| Compound | Symmetry | System | Theory | Remark | Result | observed |
|---|---|---|---|---|---|---|
| MgAl | Fd-3m | - | rSCAN | doubtful | average DOS within approximately ±0.2 eV of the Fermi level 0.412 states/eV per atom | - |
| TaTi3Si2Ge2 | Pmmm | -3% biaxial strain in the (100) plane | PBEsol | doubtful: the average over energy may be far from the value at the Fermi level itself, and can even change the other way | average DOS within approximately ±0.2 eV of the Fermi level 0.600 states/eV per atom | - |
| L12 Ni3Fe | - | - | PW91 | - | average DOS within approximately ±0.2 eV of the Fermi level 0.731 states/eV per atom; spin polarisation near the Fermi level -58.38 %; maximum local spin moment 2.818 μ_B | ordered moment = 3 μB (for Fe, ordered alloy, approximate value, neutron scattering) |
| IrCoNiAl | F-43m | - | r2SCAN | - | average DOS within approximately ±0.2 eV of the Fermi level 0.455 states/eV per atom; mean Fermi speed 3.822 10⁵ m/s; spin polarisation near the Fermi level -32.48 %; maximum local spin moment 1.681 μ_B | - |
| TiNbGe2Si2 | F222 | -2% uniaxial strain along [010] | PBE | - | average DOS within approximately ±0.2 eV of the Fermi level 0.282 states/eV per atom; E(ε) − E(0) 5.459 meV atom⁻¹; uniaxial stress σ (positive in tension) -5.783 GPa | - |
| BaTaO3 | Pm-3m | -2% biaxial strain in the (001) plane | PBEsol | - | average DOS within approximately ±0.2 eV of the Fermi level 0.220 states/eV per atom; E(ε) − E(0) 16.06 meV atom⁻¹; mean in-plane stress σ_∥ (positive = tensile) -9.630 GPa | - |
| W2HfS6 | P3m1 | - | PBE+D3(BJ) | - | average DOS within approximately ±0.2 eV of the Fermi level 0.116 states/eV per atom | - |
| tantalum disilicide | P6_422 | on the lattice of CrSi2 | PBEsol | - | average DOS within approximately ±0.2 eV of the Fermi level 0.370 states/eV per atom | - |
| NbReS4 | P-6m2 | - | PBE | - | average DOS within approximately ±0.2 eV of the Fermi level 0.775 states/eV per atom | - |
| LaMnAl2 | P4/mmm | - | PBE | - | average DOS within approximately ±0.2 eV of the Fermi level 0.879 states/eV per atom; mean Fermi speed 2.755 10⁵ m/s; spin polarisation near the Fermi level -17.49 %; maximum local spin moment 1.369 μ_B | - |
| SnMoS4 | - | 2D sheet, -1% biaxial strain in its plane | PBE | - | average DOS within approximately ±0.2 eV of the Fermi level 0.359 states/eV per atom; E(ε) − E(0) 2.005 meV atom⁻¹; average in-plane stress (tensile positive) -0.933 N/m | - |
| FeCoNi | P2/m | +1.6% uniaxial strain along [001] | revTPSS | - | average DOS within approximately ±0.2 eV of the Fermi level 0.760 states/eV per atom; spin polarisation near the Fermi level -61.36 %; maximum local spin moment 2.721 μ_B | - |